Simulation summary

a mean-field microkinetic model on r²SCAN+rVV10//rev-vdW-DF2 (worse than guessing on published processes) gives thermal ALD of CoSi on Co/Si-terminated CoSi(100) from CoCp(CO)2, then Si3H8 (doses: 10 Pa for 2 s then 100 Pa for 10 s, with 5 s purges) (remark: this model missed its lab check; growth from the precursor alone may be false; the model has no sink for the precursor's carbon, so any that stays limits growth; the slab's lower magnetic state isn't used; no growth of CoSi, with solid C favoured; that may be false, as this functional puts deposition too far uphill) a net Co growth per cycle at 300 °C of 0.00 atoms/nm² and a net Si growth per cycle at 300 °C of 0.00 atoms/nm².
a mean-field microkinetic model on optB88-vdW//rev-vdW-DF2 (worse than guessing on published processes) predicts that thermally activated (plasma-free) ALD of CoSi₂ on CoSi₂(111) with Si termination, half-cycles in the order CoCl₂, Si₃H₈ (doses: 10 Pa for 2 s then 100 Pa for 10 s, with 5 s purges) (remark: this model missed its lab check; growth from the precursor alone may be false; some by-products' volatility is assumed; saturation is unsure, as dense layers rebuild the surface; unlimited, CVD-like growth from an endless supply of gas; the amount may depend on the film's assumed reach) has a net Co growth per cycle at 300 °C of 46 atoms/nm², a net Si growth per cycle at 300 °C of 93 atoms/nm², a net Co growth per cycle at 400 °C of 38 atoms/nm² and a net Si growth per cycle at 400 °C of 77 atoms/nm².
a mean-field microkinetic model on optB88-vdW//rev-vdW-DF2 (worse than guessing on published processes) predicts that Co thermal ALD on Co(0001) with Co₂(CO)₈ as the precursor and H₂ as the co-reactant (doses: 10 Pa for 2 s then 100 Pa for 10 s, with 5 s purges) (remark: this model missed its lab check; the model has no sink for the precursor's carbon, so any that stays limits growth; unlimited, CVD-like growth from an endless supply of gas) has a net Co growth per cycle at 300 °C of 170000 atoms/nm² and a net Co growth per cycle at 400 °C of 160000 atoms/nm².